Simulation summary

Calculations on the 9 non-hydroxyl O atoms (those within 4 Å of the defect) at interstitial H (charge -1; as a hydroxyl; nearest metals In at 2.4 Å, In at 2.6 Å, In at 2.6 Å, In at 2.9 Å and In at 2.9 Å) in amorphous In2O3 with r2SCAN (remark: not checked against measurements; a learned potential made the glass; it may ionize in a larger cell; metals trap two of the electrons, and in HSE06 such forms are almost never as stable as charge +1; includes a lasting rearrangement of the glass; without the cell's charged background, about 0.2 eV higher per unit of positive charge) yield a site-averaged initial-state O 1s CLBE shift relative to the same sites without the defect of -0.08 eV.
Calculations on a Si dangling bond (backed by two O and one Si) near the interface of SiO2 on Si(110) (1.4 Å into the amorphous SiO2 from interface 1, total charge 0, reaction: Si• + HF → Si-F + H) with LC-ωPBE (remark: one path at one site in one model; not checked against measurements) yield a reaction energy from isolated reactants to isolated products of -0.74 eV.
With r2SCAN+rVV10, we obtain for wurtzite-type Al$_{0.75}$Sc$_{0.25}$N with magnesium substituted on 2.08% and zirconium on 2.08% of the cation sites (0 GPa, one Al$_{34}$Sc$_{12}$ZrMgN$_{48}$ quasirandom supercell, spatially uniform +P to −P switching through P6_3/mmc) a volume per cation at the transition state of 21.67 Å3, an axial ratio c/a at the transition state of 1.292 and a calculated E$_g$ (at the transition state) of 2.30 eV.
With CCSD(T)//ωB97X-D3(BJ), we obtain for the gas-phase dissociative electron attachment e⁻ + Mg(NH2)(NHtBu) → Mg(NHtBu)⁻ + NH2 (remark: not checked against measurements) a thermochemical threshold E$_{th}$(0 K) of 2.49 eV.